| Formula | System | Functional | Remark | Result |
|---|---|---|---|---|
| bare Ru(0001) surface | band of the umbrella of CH3 bonded to Si (one mode per cell) at the reacting site before the step SiMe3* → SiMe2* + Me* (earlier: SiMe3(NMe2) dissociates at its bond to NMe2), 1.0 nm² cell | r²SCAN+rVV10 | not checked against measurements | infrared intensity per cell for polarization perpendicular to the surface 1.9 km/mol |
| bare Pd(111) | ordered monolayer of the phosphonic acid C12H27O3P (R-PO(OH)2 → RPO3H* + ½ H2, R = dodecyl), 4.36 molecules per nm², 2 per cell | r²SCAN+rVV10 on rev-vdW-DF2 geometries | not checked against measurements; r2SCAN+rVV10's magnetism here may be an artefact | work function Φ of the uncoated substrate 5.34 eV |
| BF3 on amorphous HfO2 (6.7 F per nm²) | coverage 0.84 per nm², intact | r²SCAN+rVV10 | one small patch, and a learned potential made the glass; the surface is metastable, as it has a lower form | shortest bond length between an F atom of the adsorbate and an Hf atom of the surface 2.23 Å; shortest bond length between an B atom of the adsorbate and an O atom of the surface 1.46 Å; largest change in B–F bond distance upon adsorption 0.169 Å |
| InP(110)-supported Mg_4 cluster (bare support) | lowest form found, unreacted with the surface | r²SCAN+rVV10 | this method missed its lab check; the intact adatom is only metastable; a much lower form may have been missed; rests on an intact structure that is metastable against reacting with the surface; the flat form isn't level | Eb = [n E_adatom/slab − E_cluster/slab − (n − 1) E_slab]/n -0.19 eV |